Calculated properties

Calculations on a Si atom (bonded to C and 3 Cl) of intact adsorbed SiMeCl3 on Ru(0001) slab with an ordered (2×2) overlayer of O adatoms in threefold hcp positions (¼ monolayer) (adsorption density 0.99 nm⁻²) with r2SCAN+rVV10 (remark: at best metastable, as a reacted form is lower) yield a Si–C bond length of 1.83 Å, a shortest Si-Cl bond distance of 2.03 Å, a longest Si-Cl bond distance of 2.10 Å and a height above the topmost non-hydrogen atom of the adsorbate-free surface of 2.8 Å.